[r2SCAN+SOC] TaNb2Ge2 [P4/mbm], (101) surface, 9.4 Å film: work function Φ = 4.0 eV
[DFT (LDA)] LaRu2P2(101) slab [I4/mmm], 11.3 Å film: work function Φ = 4.9 eV